First-principles data

Formula; Space group; Case; Theory; Result; experiment
theta-Al2O3; -; at 4.5 gigapascals; PET-OMAD-S (machine-learned potential); "average lattice thermal conductivity at 300 K 40.02 W/(m·K); isotropic average of the lattice thermal conductivity tensor at 300 K in the absence of isotopic disorder 40.10 W/(m·K)"; Al2O3 (R-3c) at ambient pressure: thermal conductivity = 29 W/(m K) (99% alumina)
Ga2Al3N5; I4/mmm; at 6 gigapascals; DFT-r2SCAN; "average lattice thermal conductivity at 300 K 31.64 W/(m·K); lattice contribution to the thermal conductivity normal to the c axis at 300 K 34.55 W/(m·K); isotropic average of the lattice thermal conductivity tensor at 300 K in the absence of isotopic disorder 31.90 W/(m·K)"; -